Simulation summary

UK2OS3 (space group Immm)
functional: r²SCAN+rVV10
U–O nearest-neighbor distance: 2.08 angstrom
U–S nearest-neighbor distance: 2.48 angstrom
K–S nearest-neighbor distance: 3.18 angstrom

NiPdCuSb (space group F-43m)
functional: DFT (r2SCAN)
Ni-3d N(EF) per eV per Ni atom: 0.66
Pd-4d N(EF) per eV per Pd atom: 0.25
Cu-3d N(EF) per eV per Cu atom: 0.13
Sb-5s N(EF) per eV per Sb atom: 0.096
Sb-5p N(EF) per eV per Sb atom: 0.42

X1-Ho2SiO5
functional: hybrid DFT (HSE06)
remark: 4f levels left out
calculated bandgap energy: 6.5 eV

C9H13Cl3N2O (space group P-1)
functional: r²SCAN+rVV10
N 2p PDOS per atom integrated over occupied states: 3.7
N 2p-band center vs. VBM (occupied states): -5.74 eV
Cl 3p PDOS per atom integrated over occupied states: 5.1
Cl 3p-band center vs. VBM (occupied states): -3.72 eV

SnZn2Ni9 (space group P4/mmm)
functional: DFT (r2SCAN)
reflectivity (450 nm): 59 %
reflectivity (550 nm): 66 %
reflectivity (633 nm): 67 %
reflectivity (650 nm): 67 %

Mn5PdS8 (space group F-43m)
functional: DFT (r2SCAN)
real part of the dielectric function at 633 nm: 5.1
imaginary part of the dielectric function at 633 nm: 8.2

Zn2Ag2Mg7 (space group Imm2)
functional: DFT (r2SCAN)
heat of formation: -0.1 eV/atom

BaLa2FeN4 (space group Cmcm)
functional: DFT (r2SCAN)
EFG Vzz (Ba): 13.4 ×10²¹ V/m²
ηQ(Ba): 0.00
unsigned quadrupole coupling constant (QCC) of Ba: 76.4 MHz
max. NQR freq. (Ba): 38.2 MHz
EFG Vzz (La): 5.55 ×10²¹ V/m²
ηQ(La): 0.10

CuF3 (space group R-3c)
functional: DFT (r2SCAN)
pressure coefficient of the band gap dE_g/dP: 28.0 meV/GPa
calculated band-gap deformation potential dE_g/d ln V: -1.23 eV
calculated logarithmic volume derivative of the minimum direct bandgap: -0.57 eV
d ln M/d ln V: -0.36
modulus of hydrostatic compression: 43.9 GPa

Ti4Rb2H3F21 (space group P-1)
functional: hybrid DFT (HSE06)
calculated bandgap energy: 6.9 eV

ZnCoCa2N (space group P4/mmm)
functional: DFT (r2SCAN)
Co–N nearest-neighbor distance: 1.78 angstrom
Ca–N nearest-neighbor distance: 2.51 angstrom
Ca–Zn nearest-neighbor distance: 3.08 angstrom

TaHf2Mg3N6 (space group C2/m)
functional: DFT (r2SCAN)
width of the hyperbolic region: 0.22 eV
interband ε2 averaged over 800–2500 nm: 1.3

Ta2CrSe6 (space group C2/m)
functional: r²SCAN+rVV10
C46: 20.2 GPa

spinel MgLu2Se4
functional: r²SCAN+rVV10
ηQ(Se): 0.00

Au3Rb2 (space group Immm)
functional: DFT (r2SCAN)
mean Bader basin volume V_Bader of Rb: 27.2 Å³
mean Bader basin volume V_Bader of Au: 30.4 Å³

IrNaCs2F6 (space group R-3m)
functional: r²SCAN shifted to the HSE06 gap
n(0): 1.57
electronic contribution to the dielectric constant: 2.45
refractive index n (λ = 589 nm): 1.58
static electronic birefringence: 0.003
589 nm birefringence: 0.004
Abbe no.: 74

C18H18CuN8O16 (space group P-1)
functional: r²SCAN+rVV10
EFG Vzz (Cu): -10.2 ×10²¹ V/m²
ηQ(Cu): 0.13
unsigned quadrupole coupling constant (QCC) of Cu: 54.3 MHz
max. NQR freq. (Cu): 27.2 MHz

CrCuTeO6 (space group P4_2nm)
functional: DFT (r2SCAN)
d ln M/d ln V: 0.29
modulus of hydrostatic compression: 202 GPa

CsSe2 (space group C2/c)
functional: r²SCAN+rVV10
mean Bader charge on cesium atoms: 0.80 e
mean Bader charge on selenium atoms: -0.40 e

Ga4Pd2RhCa (space group R-3m)
functional: DFT (r2SCAN)
mean Bader charge on calcium atoms: 1.40 e
mean Bader charge on rhodium atoms: -0.70 e
mean Bader charge on palladium atoms: -0.78 e
mean Bader charge on gallium atoms: 0.22 e

Ta2Mn2O7 (space group C2/m)
functional: r²SCAN+U
me* at 5° from the (100) plane normal: 1.6 mₑ
electron effective mass in a direction tilted 5 degrees from the c axis: 3.5 mₑ
b-axis electron effective mass: 8.1 mₑ

BiSc2As (space group P6_3/mmc)
functional: DFT (r2SCAN)
As 4s PDOS per atom integrated over occupied states: 1.6
As 4s-band center vs. EF (occupied states): -11.09 eV
As 4p PDOS per atom integrated over occupied states: 4.1
As 4p-band center vs. EF (occupied states): -3.05 eV

InZn4 (space group Cmcm)
functional: DFT (r2SCAN)
heat of formation: 0.1 eV/atom

Ca3PtAl3 (space group C2/m)
functional: DFT (r2SCAN)
density of states at the Fermi level: 0.56 per eV per atom

IrRh (space group C2/m)
functional: DFT (r2SCAN)
reflectivity (450 nm): 78 %
reflectivity (550 nm): 79 %
reflectivity (633 nm): 79 %
reflectivity (650 nm): 79 %

CaY2Te4 (space group Imma)
functional: r²SCAN+rVV10
C44: 19.2 GPa
C55: 19.7 GPa
C66: 32.7 GPa

Li3Tb2TmSe6 (space group C2/m)
functional: r²SCAN shifted to the HSE06 gap
index of refraction at 589 nm for light polarized perpendicular to the ab-plane: 2.54
na(589 nm): 2.69
index of refraction for b-polarized light (589 nm): 2.69

OsLu2Ba3O9 (space group P-3m1)
functional: DFT (r2SCAN)
plasma frequency: 1.09 eV
RMS Fermi velocity: 1.28 ×10⁵ m/s
ρλ: 57.0 ×10⁻¹⁶ Ω m²
minimum unscreened plasma frequency: 0.67 eV
largest principal plasma frequency: 1.25 eV
best-axis ρλ: 45.0 ×10⁻¹⁶ Ω m²

Pd2YSr (space group P4/mmm)
functional: DFT (r2SCAN)
Y–Pd nearest-neighbor distance: 2.96 angstrom
Sr–Pd nearest-neighbor distance: 3.31 angstrom

Ag2Rh3Sr8 (space group Cmmm)
functional: DFT (r2SCAN)
ε2^inter(0.5 eV): 41
ε2^inter(0.75 eV): 38
ε2^inter(1 eV): 30
ε2^inter(1.25 eV): 27
ε2^inter(1.5 eV): 20
ε2^inter(2 eV): 11

Dy2PmK3S6 (space group C2/m)
functional: r²SCAN+rVV10
mean atomic volume: 26 Å³/atom

Ru12Zr2P7 (space group P-6)
functional: DFT (r2SCAN)
L* (CIELAB colour): 79
colour parameter a*: 0.00
b* (CIELAB color): 1
chroma (C*ab): 1